[LDA (VASP, on a learned potential's structure, mesh ang: 32)] Ru (101̄1) grain boundary with P at interstitial site 2: segregation energy per defect = 0.33 eV, boundary energy = 1.06 J/m²
[PET-MAD (a learned potential)] Ru (101̄1) grain boundary with O at interstitial site 1: segregation energy per defect = -1.12 eV, boundary energy = -0.96 J/m², excess volume = 0.573 Å
[r2SCAN (our DFT code, on a learned potential's structure, mesh ang: 45)] W Σ13(134) GB + H_i (site 2): segregation energy per defect = -0.95 eV, boundary energy = 1.95 J/m²
[r2SCAN (our DFT code, on a learned potential's structure, mesh ang: 24)] Rh Σ11(113) grain boundary with B substituted at the tight site: segregation energy per defect = -0.33 eV, boundary energy = 0.0600 J/m²